Calculated properties

[r²SCAN+rVV10 with HSE06 band edges] AlGa3N4(010) [wurtzite (11-20)]/rhombohedral Ga2O3(01-12) interface: Ev(AlGa3N4) - Ev(Ga2O3) = 1.19 eV, Ec(AlGa3N4) - Ec(Ga2O3) = 0.293 eV
[r²SCAN+rVV10 with HSE06 band edges] P63mc CdS(11-20) on C2/m HgCdO2(100): Ev(CdS) - Ev(HgCdO2) = 0.157 eV, Ec(CdS) - Ec(HgCdO2) = 0.498 eV
[r²SCAN+rVV10 with HSE06 band edges] LiI(100)/CaAgP(10-10) interface: Ev(LiI) - Ev(CaAgP) = -3.36 eV, Ec(LiI) - Ec(CaAgP) = 1.46 eV
[r²SCAN+rVV10 with HSE06 band edges] LiF(100)/HfPdSn(100) interface: Ev(LiF) - Ev(HfPdSn) = -6.70 eV, Ec(LiF) - Ec(HfPdSn) = 4.57 eV
[r²SCAN+rVV10 with HSE06 band edges] WO3(001)/hexagonal GaN(11-20) interface: Ev(WO3) - Ev(GaN) = -1.75 eV, Ec(WO3) - Ec(GaN) = -3.28 eV
[r²SCAN+rVV10 with HSE06 band edges] K2Pt(111)/InGaSb2(100) [zincblende (110)] interface: Ev(K2Pt) - Ev(InGaSb2) = -0.434 eV, Ec(K2Pt) - Ec(InGaSb2) = 1.28 eV
[r²SCAN+rVV10 with HSE06 band edges] CaF2(111)/ε-GaSe(0001) interface: Ev(CaF2) - Ev(GaSe) = -4.03 eV, Ec(CaF2) - Ec(GaSe) = 3.68 eV
[r²SCAN+rVV10 with HSE06 band edges] RbCl(110)/InSb(110) interface, coincidence cell 2: Ev(RbCl) - Ev(InSb) = -3.93 eV, Ec(RbCl) - Ec(InSb) = 2.14 eV
[r²SCAN+rVV10 with HSE06 band edges] cubic LaAlO3(110)/PbSe(110) interface: Ev(LaAlO3) - Ev(PbSe) = -2.56 eV, Ec(LaAlO3) - Ec(PbSe) = 1.99 eV
[r²SCAN+rVV10 with HSE06 band edges] cubic CdS(100)/ZnGa2O4(100) interface, coincidence cell 2: Ev(CdS) - Ev(ZnGa2O4) = 2.25 eV, Ec(CdS) - Ec(ZnGa2O4) = -0.0615 eV
[r²SCAN+rVV10 with HSE06 band edges] PbClF(001)/Ge(100) interface: Ev(PbClF) - Ev(Ge) = -2.83 eV, Ec(PbClF) - Ec(Ge) = 0.787 eV
[r²SCAN+rVV10 with HSE06 band edges] CaF2(110)/MoO3(100) interface: Ev(CaF2) - Ev(MoO3) = 1.01 eV, Ec(CaF2) - Ec(MoO3) = 7.30 eV
[r²SCAN+rVV10 with HSE06 band edges] I4/mmm CaO2(001) on Fd-3m C(100): Ev(CaO2) - Ev(C) = 0.793 eV, Ec(CaO2) - Ec(C) = 0.598 eV
[r²SCAN+rVV10 with HSE06 band edges] GaSb(110)/Rb2PtS2(001) interface: Ev(GaSb) - Ev(Rb2PtS2) = -0.0932 eV, Ec(GaSb) - Ec(Rb2PtS2) = -1.89 eV
[r²SCAN+rVV10 with HSE06 band edges] PbBrF(001)/ThOTe(001) interface: Ev(PbBrF) - Ev(ThOTe) = -2.07 eV, Ec(PbBrF) - Ec(ThOTe) = 0.645 eV
[r²SCAN+rVV10 with HSE06 band edges] Si(100)/Te(10-10) interface: Ev(Si) - Ev(Te) = -0.814 eV, Ec(Si) - Ec(Te) = -0.110 eV